DFT results

## monoclinic Zr3Pt6Fe2Co (C2/m)
PET-OMat-S (machine-learned potential) results
frequency of the lowest Γ-point optical mode (negative values denote imaginary frequencies): 72.82 1/cm